DFT results

formula, system, theory, remark, 0 K thermochemical limit for the reaction [eV]
electron-induced dipolar dissociation of gaseous CoOI₂ into O⁻ and CoI₂⁺, -, CCSD(T)//ωB97X-D3(BJ), not checked against measurements; a ground state's spin is unsure, 10.00
dissociative ionization of gaseous Fe(CO)₃(N₂) by electron impact to give Fe(CO)₂(N₂) + CO⁺ + 2 e⁻, -, r2SCAN-D4//ωB97X-D3(BJ), not checked against measurements; the double hybrid and the other functionals disagree; a ground state's spin is unsure, 15.45
electron-induced heterolytic cleavage of gas-phase AsS into the As cation and the S anion, -, r2SCAN-D4//ωB97X-D3(BJ), not checked against measurements; an atom's spin-orbit lowering may be too small, 11.95
gas-phase dissociative ionization e⁻ + AlH3(SMe2) → AlH3⁺ + Me2S + 2 e⁻, -, r2SCAN-D4//ωB97X-D3(BJ), not checked against measurements, 11.15
reaction PtBr₂(CO)(g) + e⁻ → PtBr₂⁻(g) + CO(g), -, B2GP-PLYP-D3(BJ)//ωB97X-D3(BJ), not checked against measurements, -1.70
gas-phase dissociative electron attachment e⁻ + Te(NH2)(NEtMe) → Te(NH2) + NEtMe⁻, -, PBE0-D3(BJ)//ωB97X-D3(BJ), not checked against measurements, 1.25
gas-phase dissociative electron attachment e⁻ + CH2NMe2 → NMe2⁻ + CH2, parent molecule: dimethylaminomethyl radical, r2SCAN-D4//ωB97X-D3(BJ), not checked against measurements, 3.42
the gas-phase dissociative electron attachment e⁻ + NClBr → NBr⁻ (as loosely held pieces) + Cl, -, PBE0-D3(BJ)//ωB97X-D3(BJ), not checked against measurements, 1.04